Na3AuF4 (space group P-3m1, no. 164)
functional: HSE06
computed electronic band gap: 3.33 eV